Computed values

DFT-HSE06 run on Cd2Hg2ZnSTe4 (space group Cm) (remark: doubtful: it includes the strain energy of another functional's geometry) finished: excess enthalpy over a mechanical mixture of Cm Cd4ZnSTe4 and Cm Hg4ZnSTe4 = 5.323 meV/atom